| Crystal | Case | Method | Remark | ¹⁹⁵Pt isotropic hyperfine constant [MHz] |
|---|---|---|---|---|
| Ge | platinum at a substitutional site (Pt_Ge), at the measured lattice, charge -1, spin 1/2, about Cs symmetry, nucleus: Pt with 4 Ge at 2.37 to 2.39 Å, part of the defect and with the most spin | DD-PBE0 on HSE06 geometries | transition-metal guests' couplings missed their lab check; sensitive to the k-mesh; much of the isotropic part may be the PAW potential's error; rough, as it's sensitive to the k-mesh; the orbital term is left out, and may be large | -143 |
| Si | defect pair of sulfur at a substitutional site and platinum at a substitutional site (S_Si–Pt_Si), charge 0, spin 1, about C3v symmetry, nucleus: Pt with 3 Si at 2.32 to 2.33 Å and 1 S at 2.42 Å, part of the defect and with the most spin | DFT-HSE06 | transition-metal guests' couplings missed their lab check; the ground state is unsure; sensitive to the k-mesh; much of the isotropic part may be the PAW potential's error; rough, as it's sensitive to the k-mesh; the orbital term is left out, and may be large | -310 |
| zinc-blende SiC | platinum at the silicon position (Pt_Si), 3C polytype, charge +1, spin 1/2, about C1 symmetry, nucleus: Pt with 4 C at 2.01 to 2.03 Å, part of the defect and with the most spin | PBEsol on HSE06 geometries | transition-metal guests' couplings missed their lab check; much of the isotropic part may be the PAW potential's error; the orbital term is left out, and may be large | -228 |